{"formula": "La2ZnVO6", "sg": "R-3", "xc": "DFT-HSE06", "volume per atom [A^3/atom]": 12.0}
{"formula": "TiSTe", "sg": "P2/m", "case": "I_Te center, 1 in 8", "xc": "rVV10", "DOS within ~0.4 eV of EF [states/eV per atom]": 0.506}
{"formula": "Sr8Ag", "sg": "I4/mmm", "xc": "r2SCAN+rVV10+SOC", "remark": "doubtful: it includes the strain energy of another functional's geometry", "ΔHf [eV/atom]": 0.04}
{"formula": "InAuZrTe3", "sg": "P21/m", "xc": "SevenNet-l3i5 (machine-learned potential)", "remark": "doubtful: it relaxed to a cell whose proportions differ from the given one's by over 8%; without LO-TO splitting", "ω_max(Γ) [cm⁻¹]": 182}
{"formula": "Rh4Pt5Zn", "sg": "P4/mmm", "case": "(101) surface, 5.4 Å film", "xc": "WC", "WF [eV]": 5.01}
{"formula": "W2As3", "sg": "C2/m", "xc": "HSE12s", "DOS within ~0.4 eV of EF [states/eV per atom]": 0.261}
{"formula": "BeZnI4", "sg": "I222", "xc": "DFT (LDA)", "calculated largest energy gap near the Fermi level [eV]": 3.107, "calculated E_gap (HOMO-LUMO) [eV]": 3.107}
{"formula": "ordered Sr0.5Ca1.5Zn", "sg": "P4mm", "case": "neutral V_Sr center, 24-atom cell", "xc": "DFT-r2SCAN", "mean outward displacement of first-shell atoms from the defect site [Å]": 0.029, "largest atomic shift in the host crystal [Å]": 0.394}
{"formula": "Mg12PtIn3", "sg": "P4/mmm", "case": "neutral In interstitial, 32-atom cell", "xc": "DFT-r2SCAN", "DOS within ~0.4 eV of EF [states/eV per atom]": 0.371}
{"formula": "SrAuAg", "sg": "Pnma", "xc": "DFT-PBEsol", "remark": "doubtful", "DOS within ~0.4 eV of EF [states/eV per atom]": 0.369}
{"formula": "Mo4GaGeC2(11-20)", "sg": "P-6m2", "case": "4.6 Å film", "xc": "DFT-r2SCAN", "WF [eV]": 4.13}
{"formula": "LaAu2ZnGa2", "sg": "P-3m1", "xc": "DFT-PBEsol", "ΔHf [eV/atom]": -0.54}
{"formula": "Nb2Sn3S7Se3", "sg": "Cm", "xc": "OFR2", "remark": "doubtful: the gap is so narrow that the bands may be crossed or inverted", "calculated electronic band gap [eV]": 0.07}
{"formula": "CsGaP(100)", "sg": "Immm", "case": "3.8 Å film", "xc": "DFT-PBEsol", "electron affinity (EA) [eV]": 2.19}
{"formula": "SrNi2F6", "sg": "P-31m", "case": "(11-20) surface, 5.2 Å film", "xc": "DFT-HSE06", "surface energy per unit area [J/m^2]": 0.56}
{"formula": "Ga2GeTe", "sg": "I-42d", "case": "(110) surface, 16.8 Å film", "xc": "DFT-HSE06", "electron affinity (EA) [eV]": 3.80}